Simulation summary

CoRh2Se4 [Fd-3m], transition: Néel by r2SCAN+rVV10 fit to orders, Monte Carlo -> T_N (fit to magnetic configurations) 377 K
FeCsO2 [#46], transition: Néel by r2SCAN+U fit to orders, Monte Carlo -> T_N (fit to magnetic configurations) 864 K
FeSr2SbO6 [#87], transition: Néel by r2SCAN+U fit to orders, Monte Carlo -> T_N (fit to magnetic configurations) 42 K [experimental value: FeSr2SbO6 (perovskite): Néel temperature = 36 K]
K3Ni2F7 [I4/mmm] by r2SCAN+U fit to orders, Monte Carlo -> T_N (fit to magnetic configurations) 119 K
MnBr2 [#122] by r2SCAN+U+rVV10 fit to orders, Monte Carlo -> T_N (fit to magnetic configurations) 100 K [experimental value: MnBr2 (P-3m1): Néel temperature = 2.16 K (heat capacity maximum)]
Fe2BaO4 [#40] by r2SCAN+U fit to orders, Monte Carlo -> T_N (fit to magnetic configurations) 816 K [experimental value: Fe2BaO4 (orthorhombic, Cmc21): Néel temperature = 880 K]
Sr2FeInO5 [Ima2], transition: Néel by r2SCAN fit to orders, Monte Carlo -> T_N (fit to magnetic configurations) 48 K
Fe2MgAg2S5 [#8], transition: Néel by r2SCAN fit to orders, Monte Carlo -> T_N (fit to magnetic configurations) 822 K
Fe2AgOF5 [#51] by r2SCAN+U fit to orders, Monte Carlo -> T_N (fit to magnetic configurations) 404 K
FeRbF4 [#127] by r2SCAN+U fit to orders, Monte Carlo -> T_N (fit to magnetic configurations) 183 K [experimental value: FeRbF4 (phase not stated): Néel temperature = 133 K (single crystal, Mössbauer spectroscopy)]
Fe4Ag2Se2S5 [#5], transition: Néel by r2SCAN fit to orders, Monte Carlo -> T_N (fit to magnetic configurations) 911 K
CrFe3O6 [#155], transition: Néel by r2SCAN+U fit to orders, Monte Carlo -> T_N (fit to magnetic configurations) 595 K